| Formula | Space group | Method | Average bond length from Lu to its 4 closest atoms [Å] |
|---|---|---|---|
| AlGaLu2O6 | C2/m | GGA-PBE | 2.204 |